Calculated properties

| crystal | case | method | remark | calculated intrinsic band gap of the host material [eV] |
|---|---|---|---|---|
| CdTe (F-43m) with Sb replacing 6.25% of the Te atoms (9.0×10²⁰ cm⁻³) | without spin-orbit coupling, r2SCAN+rVV10 cell size and shape kept as before doping, periodically spaced neutral dopants | r²SCAN | not checked against measurements | 1.208 |